Q: What does r2SCAN meta-GGA give for (Li, Sc) co-doped layered hexagonal ZnO with 4.17% Li and 4.17% Sc on the cation sites, layers held flat (stress-free, Zn44Li2Sc2O48 SQS supercell, one configuration) (remark: not checked against measurements)?
A: The a-axis lattice parameter is 3.424 angstrom and the c-axis lattice parameter is 4.467 angstrom.

Task: estimate the r2SCAN meta-GGA result for wurtzite ZnO with Cd on 8.33% of the cation sites ((0001) film at +2% biaxial strain, one quasi-random Zn44Cd4O48 cell) (remark: not checked against measurements).
Answer: a-axis lattice parameter 3.332 angstrom and c-axis lattice parameter 5.131 angstrom

Q: What does DFT (PBEsol) give for layered hexagonal (held flat) AlN with Mg on 16.7% of the cation sites and Hf on 16.7% of the cation sites (clamped to the wurtzite phase's (0001) plane at +2% biaxial strain, one quasi-random Al32Mg8Hf8N48 cell) (remark: not checked against measurements)?
A: The a-axis lattice parameter is 3.309 angstrom and the c-axis lattice parameter is 4.409 angstrom.

Task: estimate the DFT (PBEsol) result for rutile TiO2 with 1 Lu for Ti and 1 F for O in 16 formula units (lowest arrangement found, stress-free, space group Cm, the ideal rutile cell's axes a ≤ b) (remark: not checked against measurements; the rutile cell can't hold a distortion that may lower it).
Answer: cell length a 4.621 angstrom, b 4.621 angstrom, c-axis lattice constant 2.967 angstrom, volume per formula unit 31.69 Å³ and maximum lattice angle deviation from 90° 0.3 deg

Task: estimate the r2SCAN meta-GGA result for magnesium-doped cubic rocksalt AlN (12.5% of cation sites) with a compensating nitrogen deficiency of 4.17% of the N sites (stress-free, Al42Mg6N46 SQS supercell, one configuration) (remark: not checked against measurements).
Answer: a-axis lattice parameter 4.086 angstrom

Q: What does HSE06 hybrid DFT give for polar orthorhombic (Pca21) Hf0.5Zr0.5O2 with Y on 6.25% of the cation sites and Cl on 3.12% of the anion sites (stress-free, one quasi-random Hf15Zr15Y2O62Cl2 cell) (remark: not checked against measurements)?
A: The a-axis lattice parameter is 5.305 angstrom, the lattice parameter b is 5.101 angstrom and the c-axis lattice parameter is 5.115 angstrom.

Q: What does DFT-LDA give for BeO with 4.17% cation-site Zn doping in the layered-hexagonal (h-BN-type) phase, layers held planar (stress-free, Be46Zn2O48 SQS supercell, one configuration) (remark: not checked against measurements)?
A: The a-axis lattice parameter is 2.712 angstrom and the c-axis lattice parameter is 4.771 angstrom.

Q: What does DFT-LDA give for zinc blende AlN with Sr on 12.5% of the cation sites and Hf on 12.5% of the cation sites (stress-free, one quasi-random Al36Sr6Hf6N48 cell) (remark: not checked against measurements)?
A: The a-axis lattice parameter is 4.542 angstrom.

Task: estimate the r2SCAN+rVV10 result for zinc blende ZnO with Se on 4.17% of the anion sites (Zn48O46Se2 cell at its equilibrium lattice parameters) (remark: not checked against measurements).
Answer: a-axis lattice parameter 4.581 angstrom